crystal & symmetry & case & method & remark & result \\
\hline
Ag2BiCu4O8 & Cmmm & (110) surface & r2SCAN meta-GGA & - & adsorption energy of OOH by r2SCAN 4.25 eV \\
La1 Ni4 Rh1 & Cmmm & H at an interstitial site & r2SCAN meta-GGA & in a cell of 12 atoms & binding energy of one added H atom 0.23 eV; volume that one added H atom takes up 2.2 Å³ \\
TiH6C2P2O6 & P63 & - & r²SCAN+rVV10 & - & barrier to sliding 0.23 meV/Å²; barrier to sliding, at the harder gap if there are two 0.23 meV/Å² \\
Ag1 Na1 S3 Si1 & Cc & - & r²SCAN+rVV10 & - & net magnetic moment 0.00 μB per atom \\
Ga1 Mo6 N2 Zn3 & R32 & neutral N monovacancy, μ_N at the N-rich limit & r2SCAN meta-GGA & - & formation energy 1.29 eV \\
Au1 Hf2 O12 P3 & C2 & - & r2SCAN meta-GGA & - & formation energy -2.70 eV per atom \\
Sr12Ge3SiO8 & P42/nmc & (101) surface & r2SCAN meta-GGA & perhaps lowered by a distortion & surface energy 0.77 J/m² \\
YWN3 & C2/c & O on N's site & the study of a defect in HSE06 (with r²SCAN's lattice and size correction) & - & O's donor level below the conduction-band bottom, by HSE06 0.55 eV; defect's deepest level by HSE06, from the nearer band edge 0.55 eV \\